Aluminum replacing tin (site 1 of 4) in SrY2Sn9 intermetallic (P4/mmm) (1 in 18) was studied in HSEsol, where its electronic density of states near the Fermi level (within about 0.4 eV) equals 0.394 states/eV per atom.
Within HSE06, lead replacing indium in Pd7In intermetallic (Fm-3m) (1 in 4) is found to have an electronic density of states near the Fermi level (within about 0.4 eV) of 0.902 states/eV per atom.
Within mTASK, Sr2Zn3Ga5 intermetallic (P-4m2) (remark: doubtful) is found to have an electronic density of states near the Fermi level (within about 0.4 eV) of 0.264 states/eV per atom.
Within PBEsol, Sc3Pd2NiSn3 intermetallic (P31m) is found to have an electronic density of states near the Fermi level (within about 0.4 eV) of 0.393 states/eV per atom.
Within LDA, a neutral Mo-on-W antisite in WMoGeSi3 (P4mm) (24-atom cell) is found to have an electronic density of states near the Fermi level (within about 0.4 eV) of 0.157 states/eV per atom.
CrZn6 (I4/mmm) was studied in HSE06, where its electronic density of states near the Fermi level (within about 0.4 eV) equals 0.271 states/eV per atom and its highest spin magnetic moment among all atomic sites equals 3.385 μ_B.
A neutral titanium interstitial in titanium platinum phosphide TiPt5P (P4/mmm) (28-atom cell) was studied in r2SCAN+D3(BJ)-ATM, where its electronic density of states near the Fermi level (within about 0.4 eV) equals 0.791 states/eV per atom.
Within HSE06, Mg substituting for Zn (next to 3 Pt and 5 Zn) in Ca3Pt4Zn7 (P-1) (1 in 14) is found to have an electronic density of states near the Fermi level (within about 0.4 eV) of 0.322 states/eV per atom.
PuIn3 intermetallic (Pm-3m) was studied in HSE06, where its electronic density of states near the Fermi level (within about 0.4 eV) equals 0.868 states/eV per atom, its spin polarization ratio near the Fermi energy equals -5.14 % and its highest spin magnetic moment among all atomic sites equals 5.304 μ_B.
Within r2SCAN, a neutral vacancy on the germanium sublattice (5-fold site) in lanthanum iridium germanide LaIr2Ge2 (P4/nmm) (30-atom cell) is found to have an electronic density of states near the Fermi level (within about 0.4 eV) of 0.507 states/eV per atom.
Within r2SCAN, a neutral N interstitial in WAlN2 (P3m1) (32-atom cell) is found to have an electronic density of states near the Fermi level (within about 0.4 eV) of 0.182 states/eV per atom.
Within LDA, the magnesium silver fluoride MgAgF4 (P2_1/c) is found to have an electronic density of states near the Fermi level (within about 0.4 eV) of 0.398 states/eV per atom.